DFT results

Compound, Symmetry, Functional, Net magnetic moment [μB per atom]
monoclinic C16 Cl6 Pd1 Rb4, Pm, r2SCAN+rVV10, 0.00